Calculated properties

With r²SCAN, we obtain for the (010) surface of Nb2Co3Ag in Ama2 (12.4 Å film) a workfunction of 3.94 eV.
With r²SCAN, we obtain for a (100) thin film of HfMn2P2 (thickness ≈ 8 Å, indices referred to the ordered cell, Fe substituted for the outermost Mn) (remark: doubtful) a workfunction of 4.63 eV.
Calculations on the (11-20) Al2CuNi surface in R3m (8.2-Å-thick slab) with HSE06 yield a workfunction of 4.25 eV.
With HSE06, we obtain for the (110) Bi2GaIn surface in C2/m (12.8-Å-thick slab) a workfunction of 4.05 eV.
Calculations on the (11-20) AgIrLa2 surface in R-3m (8.4-Å-thick slab) with vdW-DF-cx yield a workfunction of 2.94 eV.
With optB88-vdW, we obtain for the (001) beta-LiSn surface (10.7-Å-thick slab) a workfunction of 3.67 eV.
With r²SCAN, we obtain for the (11-20) BRu surface in P-6m2 (9.9-Å-thick slab) a workfunction of 4.32 eV.
With PBEsol, we obtain for the (110) MnRuTa2 surface in P4/mmm (8.7-Å-thick slab) a workfunction of 4.69 eV.
With PBEsol, we obtain for the (100) surface of CaIrFeGe2 in I-4m2 (4.1 Å film) a workfunction of 4.02 eV.
Calculations on the (110) surface of Ti4Rh5Al in P4/mmm (8.2 Å film) with AM05 yield a workfunction of 3.87 eV.
With r²SCAN, we obtain for the (11-20) CoIrRu2 surface in P-6m2 (5.3-Å-thick slab) a workfunction of 4.56 eV.
Calculations on a (110) film of Zr5NO2 (about 10 Å thick (on the ordered crystal's own axes)) with r²SCAN yield a workfunction of 3.11 eV.
Calculations on the (111) surface of Hf3Si in Pm-3m (12.2 Å film) with PBEsol yield a workfunction of 4.20 eV.
Calculations on the (001) In2Ni2Sr surface in C2/m (9.6-Å-thick slab) with r²SCAN-L yield a workfunction of 3.98 eV.
With LDA, we obtain for the (0001) In2Te surface in P-3m1 (11.0-Å-thick slab) a workfunction of 4.09 eV.
Calculations on the (100) PSeTi surface in Immm (10.0-Å-thick slab) with r²SCAN+SOC yield a workfunction of 4.92 eV.